Formula  Space group  Case  Method  Remark  ¹⁷⁷Hf A-tensor eigenvalue of smallest magnitude [MHz]  Intermediate-magnitude principal value of the ¹⁷⁷Hf hyperfine tensor [MHz]  Largest-magnitude principal value of the ¹⁷⁷Hf hyperfine tensor [MHz]
polar orthorhombic HfO2  Pca21  vacancy–vacancy defect pair (V(Hf)–V(O)), charge -3, spin 1/2, on the O site with 3 Hf at a mean 2.10 Å, about C1 symmetry, nucleus: Hf with 7 O at 2.04 to 2.27 Å, 3.52 Å from the atom with the most spin  DFT-HSE06  hardly checked against measurements for such a metal; the electron may be partly the host's own; the orbital term is left out, and may be large; the isotropic part lacks core polarization  26.9  28.1  29.6